With DFT-PBEsol, we obtain for fluorite-type SnO2 [Fm-3m] an energy relative to the Pnma phase of 92.87 meV atom⁻¹.